- rhombohedral ordered CdSe$_{0.5}$Te$_{0.5}$ [#160], (0001) in-plane biaxial strain of -2.4%: GLLB-SC calculated E$_{g}$^dir 0.699 eV
- orthorhombic Sc$_{2}$ZrAs$_{2}$S$_{2}$ [#47], (010) in-plane biaxial strain of -1.5%: SevenNet-l3i5 (machine-learned potential) energy relative to the unstrained structure 5.995 meV per atom, mean in-plane stress σ$_{∥}$ (positive = tensile) -3.062 GPa
- luzonite Ga3AlAs4 [P-43m], -1.2% biaxial strain in the (001) plane: r2SCAN meta-GGA electron effective mass m* 0.09 m_e
- orthorhombic Hf$_{2}$TiN$_{3}$ (hafnium titanium nitride) [#71], (010) in-plane biaxial strain of +3%: DFT (PBEsol) (remark: doubtful) minimum first-shell distance around Ti 2.181 Å
- tetragonal Pb$_{3}$S$_{2}$Se [#139]: PW91 direction-averaged hole mass m$_{h}$ (harmonic mean) 0.137 m_e
- hexagonal calcium selenate [#180]: MACE-MPA-0 (machine-learned potential) bulk modulus B 58 GPa
- rhombohedral Ru$_{3}$Cu$_{3}$Al$_{2}$ intermetallic [#166]: DFT (PBE) density of states within about 0.2 eV of the Fermi energy 0.685 states/eV per atom, spin polarization near the Fermi level 7.09 %, maximum local spin moment 1.197 Bohr magnetons
- hexagonal TaSiC$_{2}$ [#186]: DFT-LDA density of states within about 0.2 eV of the Fermi energy 0.332 states/eV per atom
- rhombohedral ZnOsAs$_{2}$ (zinc osmium arsenide) [#160]: DFT (PBE) density of states within about 0.2 eV of the Fermi energy 0.778 states/eV per atom, average band velocity magnitude at E$_{F}$ 3.477 10⁵ m/s
- TiWO5 [Pmn21], -1.6% biaxial strain in the (001) plane: PET-OMat-S (machine-learned potential) volume 13.3 Å³/atom
- LiMg6MnO8 [P4/mmm], +2% biaxial strain in the (100) plane, other dimensions held: PET-OMat-S (machine-learned potential) energy relative to the unstrained structure 7.685 meV per atom, mean in-plane stress σ$_{∥}$ (positive = tensile) 6.019 GPa
- tetragonal calcium fluoride [#136]: DFT (PBE) static ε$_{r}$ 6.7 [observed: CaF2 (fluorite, Fm-3m): static permittivity = 6.92 (298 K)]
- orthorhombic ordered Hf$_{0.5}$Zr$_{0.5}$O$_{2}$ [#65]: PBE0@PBE calculated bandgap 6.40 eV
- Ca3Ag3PBi2 [P-6]: r2SCAN+D3(BJ) (remark: doubtful) isotropic shear modulus μ (Hill approximation) 32.55 GPa, Hill-averaged Young's modulus 82.80 GPa, C11 96.18 GPa, C12 35.59 GPa, C13 44.04 GPa, C33 106.4 GPa
- tetragonal Cu$_{2}$CdPbO$_{4}$ (copper cadmium lead oxide) [#99]: rev-vdW-DF2 formation energy per atom -0.71 eV per atom
- tetragonal Li$_{2}$PbGeTe$_{4}$ [#82]: r2SCAN meta-GGA (remark: doubtful: it includes the strain energy of another functional's geometry) formation energy per atom -0.50 eV per atom